Calculated properties

InGaZnO4 (amorphous), Ga atom (bonded to 4 O; 3.16 Å from the defect) at an O vacancy (charge +2; the missing O was bonded to 1 In, 1 Ga and 1 Zn; nearest metals Ga at 2.3 Å, In at 2.5 Å, Zn at 2.7 Å, Ga at 2.7 Å and Ga at 3.2 Å) by r2SCAN (remark: such values missed their lab check; a learned potential made the glass) -> nuclear quadrupole coupling constant C_Q of ⁷¹Ga -20.1 MHz, quadrupolar asymmetry parameter ηQ 0.44